formula; system; method; ground-state QTAIM charge of Cu [e]; final-state partial charge on Cu from Bader analysis, including the charge of the core hole [e]
bare Cu(111); "surface Cu atom (bonded to 9 Cu, and to C of the adsorbate; level with the adsorbate-free surface's top heavy atom; one of 2 alike) beside intact adsorbed 3-hexyne, coverage 0.67 per nm²"; r²SCAN on r²SCAN+rVV10 geometries; 0.14; 0.62